{"formula": "DyRhGe2", "sg": "Immm", "xc": "r2SCAN", "elastic constant C11 [GPa]": 202, "elastic constant C12 [GPa]": 58.0, "elastic constant C13 [GPa]": 102, "elastic constant C22 [GPa]": 250, "elastic constant C23 [GPa]": 81.1, "elastic constant C33 [GPa]": 183}
{"formula": "WIr2Zn2", "sg": "Cmmm", "xc": "r2SCAN", "atomic volume [Å3/atom]": 14.9}
{"formula": "C2H2CdIN3S", "sg": "Pbcn", "xc": "r²SCAN+rVV10", "electron effective mass along a [m₀]": 3.2, "effective mass of electrons along the crystallographic b axis [m₀]": 4.9, "effective electron mass in the c direction [m₀]": 6.5}
{"formula": "Ba(SeH)F", "sg": "Amm2", "xc": "HSE06", "computed direct gap E_g^dir [eV]": 3.78, "computed band gap including spin-orbit coupling [eV]": 3.75}
{"formula": "Ta6PtAl", "sg": "Pm-3", "xc": "r2SCAN", "E_f [eV/atom]": -0.33}
{"formula": "Sr3VN3", "sg": "Cmcm", "xc": "r2SCAN", "mean Sr Bader volume [Å^3]": 18.7, "mean V Bader volume [Å^3]": 15.8, "mean N Bader volume [Å^3]": 19.6}
{"formula": "gold(I) fluoride", "sg": "P2_1/m", "xc": "r²SCAN+rVV10", "interband contribution to ε_2 at 0.5 eV": 4.7, "interband contribution to ε_2 at 0.75 eV": 4.1, "interband contribution to ε_2 at 1 eV": 3.8, "interband contribution to ε_2 at 1.25 eV": 4.1, "interband contribution to ε_2 at 1.5 eV": 4.9, "interband contribution to ε_2 at 2 eV": 8.4}
{"formula": "Sr3Al3Ge2SbO14", "sg": "P321", "xc": "r2SCAN", "E_f [eV/atom]": -2.77}
{"formula": "PtSe", "sg": "R-3m", "xc": "r²SCAN+rVV10", "shortest Pt–Se bond length [angstrom]": 2.44}
{"formula": "LiBaTmTe3", "sg": "Cmcm", "xc": "r²SCAN+rVV10", "average electron effective mass [m₀]": 0.42}
{"formula": "Na4NpO5", "sg": "I4/m", "xc": "r2SCAN", "electron effective mass m_n* (density of states) [m₀]": 22, "N_C (300 K) [per cm³]": 2.5e+21, "CB1–CB2 separation within the CBM spin channel [eV]": 0.00, "hole density-of-states effective mass [m₀]": 40, "valence band effective density of states N_v at 300 K [per cm³]": 6.4e+21, "spacing between the uppermost valence band and the next one of like spin [eV]": 0.00}
{"formula": "GaV2Te4", "sg": "C2/m", "xc": "r²SCAN+rVV10", "shortest V–Te bond length [angstrom]": 2.69, "shortest Ga–Te bond length [angstrom]": 2.96}